DFT results

- surface reaction Mo(C6H6)2_ads → Mo(C6H6)_ads + C6H6_ads on Mo(321) with an O precoverage of 10.8 × 10¹⁴ atoms/cm², slab cell with a surface area of 1.67 nm²: RPBE//rev-vdW-DF2 (remark: the barrier may be far too high, as the top wasn't joined to the reactant; no saddle, as the path falls straight to the products) peak energy of the proposed reaction pathway with respect to the gaseous reactant 2.99 eV
- reaction AlH2(Cp)* → AlH2* + (Cp)* on Al-terminated Ni2Al3(10-11): rev-vdW-DF2 (remark: this method missed its lab check; an earlier saddle may be higher; no saddle was found on the path) peak energy of the proposed reaction pathway with respect to the gaseous reactant -2.13 eV
- reaction AlH(CH3)2* → Al(CH3)2* + H* on Al-terminated γ-TiAl(110) precovered with 3.7 CH3CH(CH3)O per nm², slab cell with a surface area of 1.37 nm²: r²SCAN+rVV10//rev-vdW-DF2 (remark: the same calculation in rev-vdW-DF2 missed its lab check on clean surfaces' barriers; the layer rearranges into a higher form than its reference, and a lower one may exist; the search may have missed a lower arrangement of the layer; the barrier may be far too high, as the top wasn't joined to the reactant; any barrier to entering the layer is left out; no saddle, as the path falls straight to the products; the slab's lower magnetic state isn't used; further bonds break past the saddle) peak energy of the proposed reaction pathway with respect to the gaseous reactant -1.14 eV
- BH3* → BH2* + H* on Ir(111) with 2.5 nm⁻² of preadsorbed N,N'-dimethylacetamidinate, 1.61 nm² cell, Me-amd: N,N'-dimethylacetamidinate: r²SCAN+rVV10//rev-vdW-DF2 (remark: the same calculation in rev-vdW-DF2 missed its lab check on clean surfaces' barriers; any barrier to entering the layer is left out; no saddle was found on the path; further bonds break past the saddle) peak energy of the proposed reaction pathway with respect to the gaseous reactant -2.99 eV
- AlH(CH3)2* dissociation into Al(CH3)2* and H* on Al-terminated Al3Ti(110) with 17.9 preadsorbed Ti atoms per nm², slab cell with a surface area of 1.4 nm²: r²SCAN+rVV10//rev-vdW-DF2 (remark: the same calculation in rev-vdW-DF2 missed its lab check on clean surfaces' barriers; the surface itself rearranges; may include the slab's own magnetism; the program warned about an electronic state; no saddle, as the path falls straight to the products; a reactant or product has no intact minimum) peak energy of the proposed reaction pathway with respect to the gaseous reactant -4.35 eV
- decomposition of Co(CO)4* to Co(CO)3* + CO* on CO-covered Al/Co-terminated CoAl(110) at 4.4 CO/nm², slab cell with a surface area of 0.91 nm²: RPBE//rev-vdW-DF2 (remark: no saddle, as the path falls straight to the products) peak energy of the proposed reaction pathway with respect to the gaseous reactant -1.43 eV
- the reaction MoF5* → MoF4* + F* on Si-terminated tetragonal MoSi2(112) precovered with 16.9 Si per nm², 1.24 nm² cell: RPBE//rev-vdW-DF2 (remark: the layer has a lower arrangement that the search missed; the surface itself rearranges; counts from the reactant's rearranged layer; no saddle, as the path falls straight to the products; the top lies below the separated reactants or products) peak energy of the proposed reaction pathway with respect to the gaseous reactant -0.95 eV